DFT results

formula; space group; case; theory; remark; result
InAuTi4C2(11-20); P-6m2, no. 187; 6.1 Å thick; DFT-PBEsol; -; γ_surf 2.29 J/m2
TaTe4I; P-1, no. 2; isolated sheet, 2-layer-thick film; rVV10; -; EA 4.73 eV
ScCoCuIn; F-43m; -; N12; doubtful: it includes the strain energy of another functional's geometry; E_form -0.26 eV atom⁻¹
GdNiP; P63/mmc; Al substituting for Ni, 1 in 12; PBEsol+DMFT; -; "largest paramagnetic-state d-shell local moment at long times 0.042 Bohr magnetons; largest instantaneous d-shell moment m_inst 0.991 Bohr magnetons"